Calculated properties

According to a mean-field microkinetic model on r²SCAN+rVV10//rev-vdW-DF2 (worse than guessing on published processes), thermal ALD of Co on Co(0001) from Co(Me-amd)2, then H2O2 (doses: 10 Pa for 2 s then 100 Pa for 10 s, with 5 s purges, Me-amd: N,N'-dimethylacetamidinate) (remark: this model missed its lab check; the model has no sink for the precursor's carbon, so any that stays limits growth; the precursor may be bound too weakly, as this method favours another spin; saturation is unsure, as dense layers rebuild the surface; self-limited growth) has a net Co growth per cycle (400 °C) of 2.8 atoms/nm².

According to a mean-field microkinetic model on rev-vdW-DF2 (worse than guessing on published processes), the Co/Si-terminated CoSi2(110) surface dosed with Co(acac)3 and then Si3H8 during thermal ALD of CoSi2 (doses: 10 Pa for 2 s then 100 Pa for 10 s, with 5 s purges, acac: acetylacetonate) (remark: this model missed its lab check; the model has no sink for the precursor's carbon, so any that stays limits growth; no growth of CoSi2, with solid C favoured; that may be false, as this functional puts deposition too far uphill) has a net Co growth per cycle (200 °C) of 0.00 atoms/nm², a net Si growth per cycle (200 °C) of 0.00 atoms/nm², a net Co growth per cycle (300 °C) of 0.00 atoms/nm², a net Si growth per cycle (300 °C) of 0.00 atoms/nm², a net Co growth per cycle (400 °C) of 0.00 atoms/nm² and a net Si growth per cycle (400 °C) of 0.00 atoms/nm².